Compound; Space group; System; Functional; Result
Ba2FeNbO6; Amm2; -; r2SCAN; "density of electronic states g(E) within roughly 0.2 eV on either side of the Fermi level 0.137 states/eV per atom; electron spin polarization in an energy window around EF -62.82 %; maximum site-projected spin moment 3.986 μ_B"
Ti5NiBSi2; Amm2; (001) biaxial strain, ε∥ = +2%, ε⊥ = 0; LDA; density of electronic states g(E) within roughly 0.2 eV on either side of the Fermi level 0.973 states/eV per atom
CuSn2ZnO4; I4mm; -; PBE+D3; calculated band gap 0.00 eV
Na2S3; Cmc21; -; r2SCANh; calculated band gap 2.16 eV